Computed values

The reaction O-Y(C5H5)2* + H2O → O-Y(C5H5)(OH)* + CpH (co-reactant's ligand exchange; following O-H* + YCp3 → O-Y(C5H5)2* + CpH; the grafted Y is bonded to one O and one OH of the surface) on α-cristobalite SiO2(101) with a single-silanol surface concentration of 4.9 × 10¹⁴ cm⁻² (1.63 nm² supercell) was studied in HSE06-D3(BJ)//r2SCAN+rVV10 (remark: not checked against measurements; includes a rearrangement of the surface), where its E(pre-reaction complex) − E(surface) − E(gas-phase reactant) equals -1.03 eV.